DFT results

zirconium nitride (ZrN) [Fm-3m, cubic], Mg_Zr center, chemical-potential range limited by precipitation of the pure elements or by vacancies forming spontaneously, without other compounds as competing phases by DFT (r2SCAN) (remark: not checked against measurements) → solution energy (Zr-rich, Mg from bulk Mg) 0.77 eV, solution energy (N-rich, Mg from bulk Mg) -1.44 eV